Calculations on a nanosheet of CrBr3 with HSE yield an electron affinity of 4.64 eV. Calculations on a sheet of Mo2S3Se with r²SCAN (remark: doubtful) yield an electron affinity of 4.29 eV. Calculations on a nanosheet of AgBiCl4 (in the unit cell of NaBiCl4) with RPBE+D3 yield an electron affinity of 4.43 eV. Calculations on a nanosheet of SnCdSe2 (uniaxial strain ε_xx = +1.5%, x ∥ shortest lattice vector) with r²SCAN+D3(BJ) (remark: doubtful) yield an electron affinity of 4.04 eV. Calculations on a nanosheet of In3GaSe3S (in-plane ε_xx = ε_yy = +0.75%) with LDA yield an electron affinity of 4.95 eV. With HSE, we obtain for a nanosheet of MoTe2 (in-plane ε_xx = ε_yy = -1%) an electron affinity of 3.53 eV. Calculations on a nanosheet of CdMnCl4 (in-plane ε_xx = ε_yy = +2.4%) with r²SCAN yield an electron affinity of 3.87 eV. With PBEsol+D3(BJ), we obtain for a nanosheet of Bi2S3 an electron affinity of 5.26 eV. Calculations on a nanosheet of HfPtSSe3 (in-plane ε_xx = ε_yy = +1%) with GGA-PBEsol (remark: doubtful) yield an electron affinity of 4.83 eV. With GGA-PBE, we obtain for a nanosheet of ordered Hf0.5Zr0.5S2 an electron affinity of 5.28 eV. Calculations on a nanosheet of ordered GeS0.5Se0.5 (in-plane ε_xx = ε_yy = +1%) with WC yield an electron affinity of 3.43 eV. With GGA-PBEsol, we obtain for a nanosheet of MoSe2 (uniaxial strain ε_xx = +0.5%, x ∥ shortest lattice vector) an electron affinity of 3.80 eV. Calculations on a sheet of Hf3S5Se (+0.75% biaxial strain in its plane) with HSE yield an electron affinity of 4.81 eV. With RPBE+SOC, we obtain for a nanosheet of WMo2S6 (in-plane ε_xx = ε_yy = +1.2%) an electron affinity of 4.39 eV. Calculations on a nanosheet of HfSnS4 with HSE yield an electron affinity of 6.02 eV. With HSE, we obtain for a nanosheet of As (+2% in-plane uniaxial strain perpendicular to the shortest lattice vector) an electron affinity of 3.58 eV.